Simulation summary

| Formula | Space group | System | Functional | Remark | Result |
|---|---|---|---|---|---|
| Sc₃BeB₅ | P6̄2m, #189 | - | r2SCAN+rVV10 | - | heat of formation -0.7 eV atom⁻¹ |
| NaCa₃Zr₄N₈ | R3̄m, #166 | - | GGA-PBEsol | - | heat of formation -1.5 eV atom⁻¹ |
| In3AsS3 | Cm | - | r2SCAN's bands fitted to HSE06's (with spin-orbit coupling) | - | energy gap E_g of the band structure used, at the HSE06+SOC level 1.25 eV |
| K3(O2)I | P4/mmm | - | r2SCAN+rVV10 | - | volumetric mass density 2.86 g cm⁻³; E_compound − E_competing phases 81 meV atom⁻¹; energy of cohesion 3.03 eV atom⁻¹ |
| MgHf₂N₃ | P3̄m1, #164 | - | r²SCAN | - | magnetization M 0.0 μB/atom |
| BaPr₂Te₂F₄ | I4/mmm, #139 | wavelength: 193 | HSE | - | HSE06 refractive index at 193 nm 1.26; birefringence at 193 nm from the HSE06 band structure 0.221 |
| WMo₂O₆ | P4₂/mnm, #136 | - | Boltzmann equation in r2SCAN+U | without scattering by spins | r2SCAN+U Boltzmann-transport phonon thermal conductivity anisotropy factor (highest/lowest direction) at T = 300 K 1.12; minimum over directions of the lattice thermal conductivity κ_l at 300 K from Boltzmann transport using r2SCAN with a Hubbard U correction 24.01 W/m-K; average lattice thermal conductivity at 300 K (r2SCAN+U) 25.9 W/m-K |
| Zn₈Si₁₈O₄₁(BO₃)₂ | P1, #1 | - | r2SCAN, of the electrons alone, at long wavelengths | - | refractive index anisotropy (Δn) 0.029; refractive index 1.571 |